Computed values

| Compound | Symmetry | Case | Method | Remark | Result |
|---|---|---|---|---|---|
| rutile TiO2 | P42/mnm | vacant oxygen site neighboring a substitutional aluminum impurity at the titanium site, charge +2, spin 1/2, about C1 symmetry, nucleus: Ti with 6 O at 1.86 to 2.08 Å, 4.31 Å from the atom with the most spin | HSE06 hybrid DFT | - | isotropic HFCC of titanium-47 -1.27 MHz; ⁴⁷Ti anisotropic hyperfine coupling b (A∥ = a + 2b) -0.23 MHz; ⁴⁷Ti quadrupolar coupling constant -15.1 MHz; nuclear quadrupole coupling asymmetry η 0.40; Voronoi spin population of the atom 0.002 electrons; local p-channel spin population (PAW-sphere projection) 0.001 electrons |
| amorphous InGaZnO4 | - | Ga atom (bonded to 4 O at 1.83 to 1.87 Å), defect-free, quenched sample 8 | r2SCAN meta-GGA | such values missed their lab check; a learned potential made the glass | nuclear quadrupole coupling constant C_Q of ⁷¹Ga 11.9 MHz; asymmetry parameter of the nuclear quadrupole interaction 0.79 |
| S at the 70° (10 -6 -4 1)/(8 -6 -2 -9) asymmetric GB in hcp Ru | - | most stable arrangement found, 7.94 solute atoms per nm² | PBEsol + Landauer transport | the same calculation in r2SCAN missed its lab check on pure metals' clean boundaries; the solute changed the boundary's structure; a lower structure may exist | ΔRA relative to the clean boundary 0.367 fΩ m²; RA product 1.13 fΩ m²; 1 − T̄ for electrons incident from the (10 -6 -4 1) grain (T̄ = mean transmission probability) 61.6 %; 1 − T̄ for electrons incident from the (8 -6 -2 -9) grain (T̄ = mean transmission probability) 66.3 %; Landauer conductance divided by cross-sectional area 0.5660 ×10¹⁵ S/m² |
| a-InGaZnO (In:Ga:Zn = 4:1:1) | - | O atom (bonded to 3 In and 1 Ga at 1.85 to 2.35 Å), no defects, quench #3 | r2SCAN meta-GGA | such values missed their lab check; a learned potential made the glass | ¹⁷O quadrupole coupling C_Q (eQV_zz/h) 3.60 MHz; asymmetry parameter of the nuclear quadrupole interaction 0.31 |